DFT results

r2SCAN+rVV10 run on clean Cu(111) surface, band of the bend of CH bonded to two C (mixed with the bend of CH bonded to two C and Cu; the 7th highest in wavenumber of 8 such; one mode per cell) at the reacting site after the step aniline → NHPh* + H* (aniline dissociates at a bond to H), cell area 0.9 nm² (remark: such values missed their lab check in r2SCAN+rVV10; the product may have lower forms) finished: harmonic vibrational frequency = 819 cm^-1, harmonic vibrational frequency upon H-to-D isotopic substitution = 626 cm^-1
ωB97M(2) with measured sublimation enthalpies run on reaction Ru(tmm)(CO)3(g) + SiCl4(g) → Ru(s) + SiCl2(g) + 2 C2H2(g) + 3 CO(g) + 2 HCl(g), tmm: trimethylenemethane (remark: the same calculation in ωB97M-V missed its lab check) finished: ΔH(298 K) of reaction = 8.99 eV
HSE06 on r2SCAN geometries run on low-density amorphous structure of InGaZnO4 at 5.24 grams per cubic centimetre, O atom (bonded to 2 In and 1 Zn; 3.46 Å from the defect) at an O vacancy (charge +2; the missing O was bonded to 2 Ga and 1 Zn; nearest metals Zn at 2.3 Å, Ga at 2.5 Å, Ga at 2.7 Å, In at 3.3 Å and Ga at 3.8 Å) (remark: such values missed their lab check; a learned potential made the glass; includes a lasting rearrangement of the glass) finished: oxygen-17 quadrupolar coupling C_Q = 4.05 MHz
r²SCAN run on quartz (SiO2) [P3_221], H in an interstitial position adjacent to Hf on the Si site, charge state +1 (remark: such values missed their lab check) finished: O 1s XPS binding energy shift from the pristine host (initial-state approximation, one atom 0.9 Å away from the defect center) = 3.11 eV, O 1s XPS binding energy shift from the pristine host (initial-state approximation, one atom 2.1 Å away from the defect center) = 0.89 eV, O 1s XPS binding energy shift from the pristine host (initial-state approximation, one atom 2.7 Å away from the defect center) = 0.76 eV, O 1s XPS binding energy shift from the pristine host (initial-state approximation, one atom 2.9 Å away from the defect center) = 0.75 eV, O 1s XPS binding energy shift from the pristine host (initial-state approximation, one atom 3.0 Å away from the defect center) = 1.29 eV, O 1s XPS binding energy shift from the pristine host (initial-state approximation, one atom 3.1 Å away from the defect center) = 1.21 eV
RPBE ΔSCF on r2SCAN+rVV10 geometries run on O-terminated TiN(111) (1 ML of O on the sites of the next N layer, with H on one third of the O atoms), N atom (in C4H12N, which has no bond to the surface; bonded to 3 H and C; donating 2 H bonds to O) of reacted BuNH2 (turned into C4H12N (with H from the slab, with no bond to the surface)), θ = 1.08 nm⁻² (remark: its lab check passed, but had no case like this; an idealized termination; other products may be lower; the hole is probably overscreened in this small cell; a charge-transfer final state, so the main line may lie higher) finished: N 1s XPS peak position on a Fermi-referenced binding-energy scale calibrated with one measured line = 402.23 eV, N 1s CLS relative to the substrate component = 5.01 eV
ωB97M-V//r2SCAN+rVV10 run on amorphous Al2O3 with 7.2 OH/nm², reaction [C5HF6O2]* + MoO2Cl2 → Cl* + [C5HF6O2]MoO2Cl at a full inhibitor layer of hexafluoroacetylacetone (enol) (bound by Hhfac + OH* → C5HO2F6* + H2O; 2.7 per nm²), less one molecule per cell,, 1.11 nm² supercell (remark: not checked against measurements; one patch of a glass that a learned potential made; the slab has a lower form) finished: net reaction energy with reactants and products at infinite separation = 1.02 eV
PBE0-D3(BJ)/SMD//B3LYP-D4 run on the aqueous reaction HF + H7F2N3Si3 (SMILES F[Si]1(F)N[SiH2]N[SiH2]N1) → SiF3(NHSiH2NHSiH2NH2), undissociated molecules at 1 mol/L in pure water, no explicit solvent (remark: checked against only a few measurements; the continuum hydrates HF too weakly) finished: reaction Gibbs energy ΔrG at 25 °C = -37.8 kJ/mol
ωB97M-V//ωB97X-D3(BJ) run on the reactant complex of the gas-phase protolysis Al(CH3)3 + H2O2 → Al(CH3)2(OOH) + CH4, singlet (remark: not checked against measurements) finished: enthalpy change from the free reactants at 298 K = -64.0 kJ/mol
PBEsol + Boltzmann transport with a constant mean free path run on B19 RhMo, r2SCAN-optimized geometry with lattice parameters b < a < c (remark: the same calculation in r2SCAN missed its lab check; the lattice has imaginary phonons at 295 K in one or more functionals) finished: initial slope dρ_H/dB of the ordinary Hall resistivity for B ∥ a at 295 K (negative if electron-like) = 1.76 ×10⁻¹⁰ m³/C, ordinary Hall coefficient R0 at 295 K in a weak field parallel to b (negative for electron-like carriers) = 1.91 ×10⁻¹⁰ m³/C, weak-field ordinary Hall constant at 295 K for a c-axis field (positive if hole-like) = 0.701 ×10⁻¹⁰ m³/C, direction-averaged initial slope dρ_H/dB of the ordinary Hall resistivity at 295 K (negative if electron-like) = 1.46 ×10⁻¹⁰ m³/C
r2SCAN+rVV10 run on titanium adatom on free-standing single-layer 1T-ZrSe2 (remark: depends on the cell's size; not checked against measurements) finished: E_form of the neutral defect relative to bulk hcp Ti = 0.48 eV
r²SCAN run on Rh [Fm-3m], [100] tensile test at a constant confining pressure of 8 GPa, other stresses relaxed, stress and strain measured from the hydrostatically compressed state (remark: not checked against measurements; run without spin, though a magnetic state lies lower at the highest stress; approximate; only a few wavevectors were tested) finished: soft-phonon-limited theoretical strength (true stress) = 32.0 GPa, critical engineering tensile strain εc for the first lattice instability = 11.4 %
PBEsol ΔSCF on r2SCAN+rVV10 geometries run on Si(100)(2×1) with 0.5 ML OH and 0.5 ML H paired on each dimer, with OH confined to one side of the row, Ta atom (bonded to 5 Cl, and to O of the surface) of intact adsorbed TaCl5, θ = 0.85 nm⁻² (remark: not checked against measurements; less sure, as electrons probably drifted into a level that the hole pulls down; less sure for a transition metal in a compound) finished: Ta 4f7/2 CLS relative to Ta coordinated to 5 Cl in an isolated TaCl5 molecule = -2.75 eV